First-principles data

| formula | system | method | remark | result |
|---|---|---|---|---|
| a free-standing (100) film of 6 cation layers cut from polar orthorhombic (Pca21) ZrO2 | polar axis c, in-plane lattice relaxed, with areas as cut, bare | r2SCAN on r2SCAN+rVV10 geometries | not checked against measurements | energy of the crystal that it was cut from relative to the bulk monoclinic (P21/c) phase 50.0 meV per cation |
| Pca2_1 Hf<sub>0.5</sub>Zr<sub>0.5</sub>O<sub>2</sub> (111) slab in vacuum (5 cation layers) | polar axis c, Hf and Zr in alternate planes, with 2 × (O replaced by 2 F) on each face per 45 Å² cell | PBEsol on r2SCAN+rVV10 geometries | not checked against measurements | energy of the crystal that it was cut from relative to the bulk monoclinic (P21/c) phase 55.2 meV per cation; vacuum level at the polarization's positive face minus that at its negative face -2.88 eV |
| a free-standing (001) film of 8 cation layers cut from polar orthorhombic (Pca21) HfO2 | polar axis c, with 2 H2O taken up on each face per 26 Å² cell, faces named by its polarization as cut | r2SCAN on r2SCAN+rVV10 geometries | not checked against measurements | energy of the crystal that it was cut from relative to the bulk monoclinic (P21/c) phase 61.7 meV per cation |